Computed values

Calculations on Ir2SbAsTe2 [P21] with LDA (remark: doubtful: it includes the strain energy of another functional's geometry) yield an energy of mixing from IrAsTe and IrSbTe in the Pca21 structure of 22.79 meV/atom.